Relaxed structures from a DFT study of interstitial N in Al8SbAs7 (F-43m)

They can include metastable forms and reference structures, such as a clean host or a free molecule. Learned potentials proposed many of the starting structures, and made any amorphous part.

A periodic cell (Al32As28NSb4, charge +1), relaxed in HSE06 with forces of up to 0.23 eV/Å left:
65
Lattice="0 11.485 0 -11.485 0 0 0 0 11.485" pbc="T T T"
As -5.755 0.018 0.026
As -2.878 2.9 0.046
As -0.011 5.772 0.009
As -8.613 8.636 0.005
As -2.917 8.604 0
Sb -5.843 5.661 0.124
Al -4.116 1.234 1.402
Al -10.042 1.487 1.444
Al -10.068 7.203 1.433
Al -7.179 10.054 1.44
Al -1.408 4.326 1.456
Al -4.29 7.214 1.503
Al -1.437 9.915 1.453
Al -7.415 4.147 1.643
As -8.723 11.412 2.842
As -11.454 2.9 2.885
N -6.878 2.93 2.887
As -2.875 5.737 2.884
As -8.673 5.816 2.898
As -5.743 8.639 2.879
As -0.003 8.586 2.89
As -2.693 11.415 2.884
As -5.182 2.453 3.326
Al -7.712 1.767 4.027
Al -4.219 10.03 4.199
Al -1.347 1.444 4.336
Al -10.045 4.343 4.299
Al -7.166 7.186 4.296
Al -1.552 7.281 4.271
Al -10.103 10.029 4.338
Al -4.111 4.375 4.546
Sb -5.659 0.365 5.419
As -8.572 8.661 5.719
As -5.755 5.751 5.758
Sb -0.033 5.845 5.797
As -2.929 8.665 5.778
As -11.48 11.479 5.789
As -8.732 2.944 5.864
As -2.686 2.897 5.853
Al -7.236 10.142 7.125
Al -10.107 1.444 7.244
Al -4.218 1.588 7.237
Al -7.178 4.342 7.214
Al -4.341 7.201 7.199
Al -1.454 10.067 7.201
Al -9.956 7.305 7.259
Al -1.438 4.332 7.356
As -2.929 0.008 8.601
As -8.573 0.061 8.608
As -5.744 2.904 8.632
As -8.612 5.777 8.632
As -0.01 8.638 8.627
As -5.772 8.704 8.561
As -0.004 2.895 8.685
As -2.915 5.789 8.668
Al -1.553 1.512 9.988
Al -7.224 7.249 10.019
Al -9.96 10.008 9.963
Al -7.166 1.484 10.081
Al -10.063 4.347 10.069
Al -4.291 4.283 10.054
Al -1.446 7.202 10.071
Al -4.338 10.066 10.061
Sb -0.032 11.474 11.426
As -8.666 2.885 11.457

A periodic cell (Al32As28NSb4, net moment 1 μB), relaxed in HSE06 with forces of up to 0.11 eV/Å left:
65
Lattice="0 11.485 0 -11.485 0 0 0 0 11.485" pbc="T T T"
Sb -11.342 0.084 0.14
Al -7.042 9.842 1.263
Al -4.328 1.449 1.415
Al -7.211 4.313 1.421
Al -1.471 4.332 1.402
Al -10.079 7.147 1.409
Al -4.202 7.219 1.451
Al -1.473 10.034 1.476
Al -9.857 1.727 1.641
As -2.891 0.019 2.846
As -5.715 2.951 2.813
As -8.633 5.74 2.845
As -5.704 8.528 2.85
As -0.081 8.537 2.847
N -8.68 1.131 2.884
As -0.07 2.967 2.877
As -2.89 5.726 2.852
As -8.561 10.812 2.918
Al -7.437 1.749 4.06
Al -4.319 10.036 4.212
Al -1.45 1.45 4.273
Al -10.062 4.325 4.273
Al -4.32 4.324 4.296
Al -7.195 7.141 4.296
Al -1.584 7.231 4.252
Al -10.209 9.826 4.434
Sb -5.938 0.09 5.546
As -0.01 0.012 5.712
As -2.903 2.86 5.715
As -5.749 5.746 5.734
As -2.929 8.671 5.725
As -8.667 2.973 5.771
Sb -0.072 5.793 5.771
As -8.638 8.52 5.791
Al -10.063 1.454 7.15
Al -4.338 1.464 7.147
Al -1.533 4.235 7.226
Al -7.19 4.334 7.175
Al -4.329 7.198 7.152
Al -7.264 10.029 7.167
Al -1.457 10.079 7.155
Al -10.038 7.218 7.294
As -8.633 0.018 8.584
As -2.887 0.025 8.585
As -5.766 2.863 8.579
As -0.021 2.865 8.6
As -8.636 5.724 8.605
As -2.891 5.765 8.59
As -5.754 8.665 8.557
As -0.027 8.669 8.625
Al -7.236 7.231 9.907
Al -7.208 1.447 10.026
Al -1.451 1.468 10.033
Al -4.257 4.236 9.951
Al -10.084 4.32 10.023
Al -1.455 7.2 10.029
Al -10.001 10.037 10.01
Al -4.317 10.075 10.016
As -8.605 2.945 11.418
Sb -5.714 5.79 11.412
As -0.035 5.75 11.448
As -8.638 8.542 11.408
As -5.756 0.015 11.454
As -2.882 2.867 11.461
As -2.86 8.662 11.456

A periodic cell (Al32As28NSb4, charge -1), relaxed in HSE06 with forces of up to 0.22 eV/Å left:
65
Lattice="0 11.485 0 -11.485 0 0 0 0 11.485" pbc="T T T"
Sb -11.351 0.07 0.13
Al -7.15 9.895 1.28
Al -4.344 1.434 1.413
Al -7.238 4.267 1.432
Al -1.501 4.35 1.4
Al -10.086 7.159 1.395
Al -4.235 7.241 1.477
Al -1.494 10.024 1.47
Al -9.905 1.711 1.622
As -2.902 0.012 2.848
As -5.737 2.907 2.825
As -8.637 5.743 2.836
As -5.746 8.566 2.841
As -0.081 8.55 2.836
N -8.806 1.204 2.934
As -0.103 2.984 2.853
As -2.921 5.732 2.861
As -8.283 10.886 3.129
Al -7.461 1.667 4.072
Al -1.587 7.244 4.239
Al -4.364 10.065 4.229
Al -1.442 1.445 4.265
Al -10.053 4.294 4.251
Al -4.329 4.287 4.299
Al -7.197 7.149 4.292
Al -10.101 9.861 4.323
Sb -5.869 0.167 5.645
As -2.891 2.845 5.727
As -5.745 5.739 5.726
As -2.938 8.682 5.708
As -11.467 11.473 5.664
As -8.656 2.966 5.772
Sb -0.056 5.794 5.752
As -8.632 8.524 5.786
Al -10.066 1.445 7.122
Al -4.323 7.196 7.139
Al -1.44 10.081 7.124
Al -4.271 1.459 7.233
Al -1.525 4.235 7.216
Al -7.183 4.324 7.172
Al -7.245 10.039 7.151
Al -10.019 7.223 7.285
As -5.751 8.653 8.546
As -8.635 0.021 8.571
As -2.829 0.01 8.622
As -5.754 2.873 8.598
As -0.017 2.858 8.588
As -8.632 5.713 8.596
As -2.891 5.76 8.585
As -0.034 8.659 8.605
Al -7.241 7.229 9.898
Al -7.2 1.437 10.02
Al -1.435 1.475 10.047
Al -4.263 4.249 9.966
Al -10.082 4.313 10.013
Al -1.46 7.198 10.023
Al -10.01 10.033 9.981
Al -4.319 10.068 10.007
As -8.624 2.92 11.4
As -0.04 5.745 11.438
Sb -5.739 5.785 11.44
As -8.654 8.54 11.374
As -5.762 11.479 11.446
As -2.893 2.864 11.463
As -2.878 8.649 11.453

A periodic cell (Al32As28NSb4, charge -2, net moment 1 μB), relaxed in HSE06 with forces of up to 0.28 eV/Å left:
65
Lattice="0 11.485 0 -11.485 0 0 0 0 11.485" pbc="T T T"
As -8.595 2.861 0.02
As -2.851 2.864 0.003
As -2.853 8.607 0.017
As -8.59 8.608 0.167
Al -10.005 1.437 1.436
Al -4.293 1.423 1.431
Al -7.173 4.268 1.438
Al -1.413 4.304 1.424
Al -4.279 7.206 1.434
Al -1.443 10.034 1.436
Al -10.039 7.16 1.458
Al -7.153 10.05 1.474
As -8.586 5.704 2.841
As -0.009 8.616 2.841
As -8.595 0.025 2.861
As -11.469 2.864 2.863
As -5.725 2.858 2.868
As -2.852 5.735 2.865
As -5.692 8.607 2.86
As -2.858 11.476 2.867
Al -7.147 7.148 4.24
Al -10.051 10.055 4.241
Al -7.172 1.427 4.284
Al -1.423 1.423 4.3
Al -9.947 4.257 4.257
Al -4.294 4.294 4.301
Al -1.453 7.258 4.262
Al -4.287 10.028 4.283
As -8.611 8.589 5.533
As -8.589 2.843 5.703
As -2.862 2.855 5.732
As -5.729 5.729 5.731
As -2.871 8.614 5.705
As -11.473 11.472 5.73
Sb -11.386 5.806 5.813
Sb -5.881 11.318 5.877
Al -7.134 4.225 7.147
Al -4.289 1.425 7.183
Al -10.052 1.464 7.159
Al -1.465 4.248 7.228
Al -4.249 7.148 7.159
Al -1.485 10.064 7.152
Al -9.67 7.535 7.513
Al -7.503 9.697 7.506
As -2.863 0.029 8.605
As -8.6 0.169 8.601
As -0.02 2.848 8.609
As -5.687 2.852 8.606
As -8.608 5.524 8.582
As -2.865 5.695 8.609
N -8.598 8.605 8.611
As -5.544 8.597 8.603
As -0.185 8.591 8.581
Al -7.501 7.522 9.697
Al -9.685 9.703 9.699
Al -1.451 1.442 10.027
Al -7.153 1.467 10.05
Al -4.27 4.262 10.021
Al -4.247 10.049 10.049
Al -10.057 4.234 10.055
Al -1.476 7.146 10.051
Sb -5.855 5.847 11.329
Sb -11.346 11.345 11.329
As -11.466 5.735 11.467
As -5.726 11.475 11.476

A periodic cell (Al32As28NSb4, charge -3), relaxed in HSE06 with forces of up to 0.16 eV/Å left:
65
Lattice="0 11.485 0 -11.485 0 0 0 0 11.485" pbc="T T T"
As -8.598 2.862 0.027
As -2.849 8.604 0.027
As -8.592 8.61 0.172
Al -10.022 1.441 1.437
Al -4.298 1.417 1.423
Al -7.162 4.281 1.431
Al -1.413 4.303 1.414
Al -4.273 7.18 1.436
Al -1.434 10.039 1.433
Al -10.036 7.161 1.474
Al -7.153 10.043 1.486
As -0.027 8.606 2.85
As -8.601 0.03 2.859
As -11.475 2.861 2.858
As -5.73 2.851 2.864
As -8.595 5.683 2.852
As -2.855 5.726 2.857
As -5.681 8.597 2.863
As -2.863 11.473 2.866
Al -7.159 7.151 4.24
Al -10.047 10.042 4.241
Al -7.174 1.423 4.291
Al -1.422 1.419 4.301
Al -10.022 4.28 4.279
Al -4.298 4.292 4.297
Al -1.435 7.181 4.274
Al -4.289 10.027 4.292
As -8.601 8.598 5.546
As -8.599 2.855 5.685
As -2.864 2.854 5.731
As -5.732 5.732 5.734
As -2.861 8.597 5.685
As -11.468 11.466 5.735
Sb -11.333 5.873 5.855
Sb -5.888 11.312 5.89
Al -4.288 1.423 7.175
Al -10.047 1.476 7.158
Al -7.155 4.234 7.156
Al -1.429 4.28 7.164
Al -4.241 7.153 7.162
Al -1.483 10.044 7.155
Al -9.698 7.503 7.502
Al -7.515 9.687 7.516
As -2.859 0.029 8.603
As -8.603 0.172 8.604
As -5.682 2.856 8.6
As -0.025 2.862 8.601
As -8.591 5.548 8.593
As -2.851 5.683 8.595
N -8.611 8.592 8.611
As -5.546 8.6 8.604
As -0.17 8.609 8.592
Al -7.502 7.504 9.699
Al -9.7 9.702 9.7
Al -1.436 1.44 10.023
Al -7.157 1.477 10.047
Al -10.038 4.246 10.04
Al -4.277 4.281 10.024
Al -1.472 7.16 10.037
Al -4.24 10.043 10.05
Sb -5.854 5.873 11.332
Sb -11.329 11.347 11.331
As -2.856 2.861 11.477
As -11.459 5.743 11.461
As -5.736 11.466 11.47

A periodic cell (Al32As28NSb4, charge +1), relaxed in DD-RSH-CAM with forces of up to 0.16 eV/Å left:
65
Lattice="0 11.485 0 -11.485 0 0 0 0 11.485" pbc="T T T"
As -5.753 0.021 0.029
As -2.875 2.9 0.045
As -0.015 5.774 0.009
As -8.616 8.637 0.008
Sb -5.848 5.656 0.128
Al -4.117 1.24 1.407
Al -10.046 1.485 1.442
Al -10.065 7.196 1.433
Al -1.434 9.915 1.449
Al -7.177 10.053 1.441
Al -1.408 4.325 1.459
Al -4.29 7.21 1.499
Al -7.414 4.137 1.65
As -8.727 11.409 2.837
As -11.454 2.897 2.888
N -6.884 2.923 2.89
As -2.873 5.74 2.884
As -8.667 5.813 2.903
As -5.738 8.638 2.88
As -0.002 8.582 2.885
As -2.69 11.416 2.882
As -5.198 2.458 3.322
Al -7.723 1.769 4.021
Al -4.22 10.036 4.2
Al -1.348 1.443 4.34
Al -10.048 4.343 4.299
Al -7.163 7.188 4.3
Al -1.547 7.279 4.272
Al -10.107 10.026 4.335
Al -4.112 4.371 4.539
Sb -5.665 0.381 5.404
As -8.571 8.665 5.72
As -5.752 5.749 5.758
Sb -0.029 5.846 5.798
As -2.93 8.664 5.774
As -11.477 11.477 5.791
As -8.733 2.947 5.865
As -2.686 2.902 5.855
Al -7.23 10.146 7.122
Al -10.11 1.448 7.244
Al -4.217 1.584 7.232
Al -7.177 4.342 7.215
Al -4.341 7.203 7.199
Al -1.457 10.068 7.2
Al -9.957 7.307 7.258
Al -1.432 4.336 7.357
As -2.929 0.009 8.605
As -8.573 0.064 8.603
As -5.738 2.903 8.63
As -8.614 5.777 8.631
As -0.009 8.642 8.627
As -5.774 8.702 8.564
As -0.002 2.899 8.69
As -2.918 5.785 8.666
Al -1.548 1.511 9.991
Al -7.227 7.247 10.023
Al -9.958 10.011 9.963
Al -7.163 1.482 10.079
Al -4.291 4.284 10.059
Al -10.061 4.35 10.075
Al -1.448 7.201 10.067
Al -4.34 10.065 10.063
Sb -0.029 11.472 11.425
As -8.663 2.88 11.458
As -2.916 8.602 11.483

A periodic cell (Al32As28NSb4, net moment 1 μB), relaxed in DD-RSH-CAM with forces of up to 0.11 eV/Å left:
65
Lattice="0 11.485 0 -11.485 0 0 0 0 11.485" pbc="T T T"
Sb -11.341 0.084 0.14
Al -7.047 9.855 1.273
Al -4.327 1.445 1.415
Al -7.212 4.314 1.416
Al -1.472 4.332 1.402
Al -10.079 7.148 1.409
Al -4.205 7.218 1.449
Al -1.473 10.031 1.472
Al -9.855 1.72 1.644
As -2.891 0.014 2.845
As -5.714 2.952 2.809
As -8.633 5.737 2.844
As -5.706 8.526 2.849
As -0.074 8.543 2.846
N -8.697 1.15 2.9
As -0.071 2.964 2.874
As -2.891 5.728 2.852
As -8.525 10.84 2.955
Al -7.449 1.767 4.054
Al -1.583 7.237 4.249
Al -4.323 10.034 4.212
Al -1.449 1.446 4.272
Al -10.067 4.326 4.271
Al -4.318 4.322 4.296
Al -7.195 7.138 4.296
Al -10.195 9.832 4.43
Sb -5.95 0.091 5.535
As -0.008 0.011 5.709
As -2.903 2.855 5.714
As -5.747 5.744 5.735
As -2.93 8.674 5.725
As -8.671 2.979 5.776
Sb -0.078 5.794 5.77
As -8.638 8.513 5.791
Al -10.062 1.45 7.149
Al -4.341 1.459 7.143
Al -1.534 4.231 7.225
Al -7.189 4.337 7.179
Al -4.329 7.197 7.151
Al -7.264 10.027 7.163
Al -1.456 10.079 7.153
Al -10.04 7.214 7.294
As -8.633 0.014 8.583
As -2.887 0.025 8.584
As -5.765 2.858 8.578
As -0.02 2.862 8.598
As -8.635 5.726 8.61
As -2.891 5.763 8.588
As -5.754 8.665 8.555
As -0.028 8.666 8.624
Al -4.256 4.232 9.948
Al -7.237 7.237 9.911
Al -7.207 1.442 10.025
Al -1.451 1.468 10.033
Al -10.084 4.316 10.025
Al -1.454 7.195 10.029
Al -10.004 10.036 10.009
Al -4.317 10.072 10.015
As -8.605 2.938 11.418
As -0.033 5.748 11.449
Sb -5.714 5.789 11.406
As -8.639 8.55 11.415
As -5.754 0.014 11.453
As -2.883 2.866 11.461
As -2.86 8.659 11.454

A periodic cell (Al32As28NSb4, charge -1), relaxed in DD-RSH-CAM with forces of up to 0.20 eV/Å left:
65
Lattice="0 11.485 0 -11.485 0 0 0 0 11.485" pbc="T T T"
Sb -11.348 0.068 0.14
Al -7.154 9.897 1.282
Al -4.344 1.431 1.41
Al -7.233 4.275 1.431
Al -1.5 4.349 1.401
Al -10.085 7.158 1.394
Al -4.238 7.239 1.48
Al -1.495 10.021 1.47
Al -9.897 1.708 1.627
As -2.902 0.012 2.847
As -5.738 2.906 2.82
As -8.638 5.74 2.836
As -0.081 8.549 2.833
As -5.748 8.57 2.843
N -8.799 1.212 2.932
As -0.101 2.98 2.856
As -2.92 5.731 2.862
As -8.296 10.901 3.122
Al -7.461 1.667 4.068
Al -1.586 7.244 4.238
Al -4.362 10.063 4.231
Al -1.444 1.443 4.267
Al -10.057 4.297 4.252
Al -4.333 4.288 4.297
Al -7.196 7.147 4.291
Al -10.104 9.862 4.322
Sb -5.868 0.168 5.639
As -2.891 2.851 5.725
As -5.747 5.737 5.729
As -2.938 8.68 5.711
As -11.463 11.477 5.667
As -8.659 2.963 5.768
Sb -0.062 5.796 5.75
As -8.634 8.523 5.782
Al -10.062 1.444 7.129
Al -4.328 7.197 7.141
Al -7.244 10.037 7.145
Al -1.439 10.083 7.123
Al -4.268 1.459 7.23
Al -1.524 4.238 7.217
Al -7.185 4.319 7.172
Al -10.02 7.218 7.28
As -5.753 8.657 8.55
As -8.631 0.013 8.572
As -2.829 0.009 8.624
As -5.749 2.873 8.598
As -0.019 2.857 8.589
As -8.631 5.713 8.595
As -2.891 5.763 8.584
As -0.034 8.657 8.6
Al -7.24 7.228 9.9
Al -7.204 1.441 10.018
Al -10.081 4.312 10.011
Al -4.26 4.251 9.967
Al -1.456 7.197 10.023
Al -10.015 10.033 9.983
Al -4.318 10.067 10.012
Al -1.431 1.471 10.051
As -8.622 2.924 11.404
As -0.038 5.742 11.439
Sb -5.734 5.786 11.436
As -8.656 8.543 11.373
As -5.768 11.481 11.443
As -2.891 2.862 11.462
As -2.878 8.642 11.455

A periodic cell (Al32As28NSb4, charge -2, net moment 1 μB), relaxed in DD-RSH-CAM with forces of up to 0.33 eV/Å left:
65
Lattice="0 11.485 0 -11.485 0 0 0 0 11.485" pbc="T T T"
As -8.595 2.86 0.019
As -2.851 2.864 0.004
As -2.853 8.607 0.017
As -8.589 8.607 0.167
Al -10.006 1.436 1.435
Al -4.292 1.425 1.433
Al -7.173 4.268 1.437
Al -1.413 4.305 1.427
Al -4.28 7.207 1.433
Al -1.443 10.035 1.435
Al -10.04 7.159 1.458
Al -7.153 10.051 1.474
As -8.586 5.704 2.841
As -0.009 8.616 2.841
As -8.595 0.026 2.861
As -11.468 2.863 2.863
As -5.726 2.859 2.869
As -2.853 5.738 2.865
As -5.692 8.607 2.86
As -2.858 11.475 2.868
Al -7.145 7.147 4.239
Al -10.052 10.056 4.241
Al -7.172 1.426 4.285
Al -1.425 1.425 4.3
Al -9.948 4.259 4.258
Al -4.293 4.294 4.3
Al -1.451 7.258 4.263
Al -4.288 10.029 4.284
As -8.611 8.588 5.531
As -8.589 2.843 5.702
As -2.863 2.855 5.734
As -5.728 5.728 5.731
As -2.87 8.615 5.705
As -11.474 11.474 5.729
Sb -11.378 5.812 5.82
Sb -5.888 11.31 5.883
Al -7.133 4.224 7.146
Al -4.291 1.424 7.182
Al -10.053 1.464 7.158
Al -1.464 4.249 7.226
Al -4.248 7.146 7.157
Al -1.485 10.066 7.152
Al -9.666 7.54 7.518
Al -7.508 9.692 7.51
As -2.863 0.03 8.605
As -8.6 0.169 8.6
As -0.021 2.849 8.609
As -5.685 2.851 8.606
As -8.609 5.521 8.581
As -2.864 5.694 8.609
N -8.598 8.605 8.612
As -5.543 8.597 8.602
As -0.186 8.59 8.58
Al -7.505 7.526 9.693
Al -9.681 9.698 9.696
Al -1.45 1.442 10.028
Al -4.269 4.262 10.021
Al -4.247 10.05 10.049
Al -7.152 1.467 10.05
Al -10.059 4.233 10.056
Al -1.476 7.145 10.052
Sb -5.86 5.851 11.322
Sb -11.34 11.34 11.323
As -11.467 5.734 11.467
As -5.725 11.476 11.477

A periodic cell (Al32As28NSb4, charge -3), relaxed in DD-RSH-CAM with forces of up to 0.15 eV/Å left:
65
Lattice="0 11.485 0 -11.485 0 0 0 0 11.485" pbc="T T T"
As -8.596 2.865 0.023
As -2.852 8.604 0.024
As -8.592 8.608 0.171
Al -10.014 1.442 1.439
Al -4.293 1.422 1.429
Al -7.167 4.282 1.434
Al -1.417 4.298 1.418
Al -4.274 7.184 1.438
Al -1.433 10.031 1.434
Al -10.041 7.16 1.469
Al -7.153 10.047 1.48
As -8.601 0.026 2.862
As -11.471 2.86 2.857
As -5.732 2.853 2.865
As -8.596 5.692 2.851
As -2.855 5.728 2.856
As -5.688 8.6 2.859
As -0.024 8.603 2.854
As -2.864 11.466 2.864
Al -7.156 7.151 4.243
Al -10.05 10.044 4.244
Al -7.18 1.427 4.29
Al -1.427 1.421 4.293
Al -10.014 4.278 4.275
Al -4.293 4.288 4.295
Al -1.438 7.184 4.276
Al -4.289 10.019 4.291
As -8.602 8.598 5.546
As -8.601 2.855 5.691
As -2.862 2.851 5.734
As -5.729 5.727 5.73
As -2.858 8.6 5.691
As -11.474 11.473 5.73
Sb -11.327 5.871 5.854
Sb -5.89 11.311 5.891
Al -4.288 1.427 7.182
Al -10.05 1.472 7.159
Al -7.153 4.236 7.155
Al -1.433 4.283 7.168
Al -4.242 7.15 7.158
Al -1.478 10.047 7.155
Al -9.693 7.508 7.508
Al -7.52 9.68 7.521
As -2.86 0.026 8.602
As -8.602 0.17 8.604
As -5.69 2.855 8.603
As -0.023 2.865 8.597
As -8.591 5.546 8.593
As -2.85 5.693 8.598
N -8.61 8.591 8.611
As -5.545 8.598 8.603
As -0.169 8.609 8.594
Al -7.507 7.508 9.693
Al -9.693 9.694 9.695
Al -1.437 1.443 10.015
Al -10.04 4.248 10.041
Al -4.274 4.279 10.016
Al -1.467 7.16 10.042
Al -7.157 1.472 10.052
Al -4.244 10.044 10.05
Sb -5.853 5.872 11.328
Sb -11.329 11.349 11.33
As -2.856 2.86 11.473
As -11.464 5.736 11.465
As -5.728 11.472 11.476

A periodic cell (Al32As28NSb4, atomic moments summing to 0.5 μB), relaxed in r2SCAN with forces of up to 0.20 eV/Å left:
65
Lattice="0 11.485 0 -11.485 0 0 0 0 11.485" pbc="T T T"
Sb -5.835 5.609 0.132
Al -4.119 1.306 1.282
Al -10.044 1.478 1.425
Al -1.409 4.334 1.403
Al -10.076 7.219 1.402
Al -7.187 10.067 1.416
Al -4.292 7.221 1.469
Al -1.482 9.947 1.451
Al -7.456 4.133 1.625
As -11.479 2.896 2.843
As -2.812 5.812 2.836
As -5.754 8.638 2.846
As -8.69 11.456 2.819
As -2.782 11.452 2.848
N -6.902 2.98 2.907
As -8.7 5.821 2.867
As -11.475 8.636 2.851
As -5.092 2.707 3.022
Al -7.515 1.708 4.062
Al -1.51 7.326 4.239
Al -4.286 10.06 4.211
Al -1.389 1.447 4.293
Al -10.049 4.317 4.263
Al -7.186 7.189 4.269
Al -10.065 10.053 4.298
Al -4.095 4.436 4.425
Sb -5.818 0.212 5.533
As 0 0.001 5.735
As -5.754 5.745 5.705
As -8.59 8.644 5.712
As -2.931 8.671 5.73
As -8.721 2.92 5.791
As -2.768 2.886 5.786
Sb -0.05 5.819 5.758
Al -7.2 10.083 7.139
Al -10.083 1.439 7.184
Al -4.28 1.526 7.17
Al -7.19 4.319 7.152
Al -4.342 7.195 7.156
Al -9.971 7.279 7.221
Al -1.455 10.069 7.154
Al -1.475 4.291 7.289
As -8.595 0.024 8.578
As -2.926 0.007 8.558
As -11.471 2.895 8.61
As -5.753 2.892 8.586
As -8.601 5.768 8.594
As -2.915 5.774 8.62
As -5.774 8.634 8.578
As -0.014 8.633 8.589
Al -1.51 1.502 9.906
Al -9.974 10.002 9.944
Al -7.186 1.464 10.025
Al -10.059 4.341 10.019
Al -4.294 4.271 10.002
Al -7.211 7.202 10.025
Al -1.451 7.195 10.029
Al -4.337 10.052 10.016
As -8.679 2.869 11.417
As -2.821 2.901 11.414
As -0.002 5.776 11.448
Sb -0.047 11.47 11.411
As -5.757 0.016 11.456
As -8.607 8.63 11.457
As -2.912 8.604 11.453
